Computed values

TASK predicts that interstitial oxygen near the interface between SiO2 and Si(110) (1.2 Å into the Si from interface 2, bonded to 2 Si at charge 0, bonded to 2 Si at charge -2) (remark: one site in one model; one charge is only metastable; its rebonding leaves an atom further out short of a bond; the same calculation in HSE06 missed its lab check) has a transition level above valence band of Si (0/-2) of 2.37 eV.